Within r²SCAN+rVV10, Cs4HgBi2 intermetallic (space group C2/m, monoclinic) is found to have a magnetic moment of 0.00 Bohr magnetons per atom.
rutile ferrous fluoride (space group P42/mnm, tetragonal) was studied in r2SCAN, where its crystallographic density Dx equals 4.33 g/cc and its cohesive energy per atom equals 4.51 eV atom⁻¹. Measurements on it find a density of 4.28 g/cm³ (rutile) and a cohesive energy of 4.29 eV per atom (heats of formation).
Sc2GeF8 (space group P4/nmm, tetragonal) was studied in r²SCAN+rVV10, where its volume equals 16.2 Å3/atom.
Within r2SCAN, BaLuCuS3 (barium lutetium copper sulfide) (space group Cmcm, orthorhombic) is found to have a volume of 22.4 Å3/atom.
ordered Na0.5Li0.5LuO2 (space group Cccm, orthorhombic) was studied in HSE06, where its volume equals 12.5 Å3/atom.
Ca2PdAu intermetallic (space group Amm2, orthorhombic) was studied in r2SCAN, where its magnetic moment equals 0.00 Bohr magnetons per atom.
KVF4 (potassium vanadium fluoride) (space group Cmcm, orthorhombic) was studied in r²SCAN+U, where its E_f equals -3.21 eV atom⁻¹.
SrAlON (space group I212121, orthorhombic) was studied in r²SCAN+rVV10, where its magnetic moment equals 0.00 Bohr magnetons per atom.
SrZrTiO5 (strontium zirconium titanium oxide) (space group Pmn21, orthorhombic) was studied in r2SCAN, where its crystallographic density Dx equals 4.92 g/cc and its cohesive energy per atom equals 6.74 eV atom⁻¹.
Within r2SCAN, Sc2Re3Fe intermetallic (space group P63/mmc, hexagonal) is found to have a magnetic moment of 0.00 Bohr magnetons per atom.
Within HSE06, ordered Ba0.5Sr0.5HgO2 (space group P-3m1, trigonal) is found to have a calculated direct band gap of 4.06 eV.
Lu2Co15Ni2 intermetallic (space group R-3m, rhombohedral) was studied in r2SCAN, where its magnetic moment equals 1.39 Bohr magnetons per atom.
MgPd2Ag intermetallic (space group I4/mmm, tetragonal) was studied in r2SCAN, where its magnetic moment equals 0.00 Bohr magnetons per atom.
Within r2SCAN, LiCaVO4 (space group Imma) is found to have an E_f of -2.85 eV atom⁻¹.
Ti2Be17 (space group R-3m) was studied in r2SCAN, where its E_f equals -0.21 eV atom⁻¹.
Cs3Ag3Sb2 (cesium silver antimonide) (space group R-3m, rhombohedral) (start: HSE06) was studied in G0W0@HSE06, where its minimum direct G0W0 band gap (HSE06 starting point) equals 2.42 eV and its G0W0 offset of the lowest direct gap above the band gap (HSE06 starting point) equals 0.23 eV.